Calculated properties

[DFT (PBE)] ErNi5Sn in Pnma: unit cell dimension a = 8.010 Å, b-axis lattice constant = 4.837 Å, c lattice constant = 10.20 Å